Computed values

Compound, Case, Method, Shortest distance from the molecule's In to the surface's N [Å], Net Bader charge of the adsorbed molecule [e]
clean (100) surface of TiN, "trimethylindium adsorbed, lateral cell area: 1.16 nm²", r2SCAN+rVV10, 2.33, -0.14